## Y2Pt3Si (yttrium platinum silicide) (R-3m)
r2SCAN meta-GGA results
states at Fermi level with spin-orbit coupling: 0.35 per eV per atom
cohesive energy with spin-orbit coupling: 5.89 eV/atom

## Ca2FeIr3Si4 (P-4m2)
r2SCAN meta-GGA results
states at Fermi level with spin-orbit coupling: 0.53 per eV per atom
cohesive energy with spin-orbit coupling: 5.43 eV/atom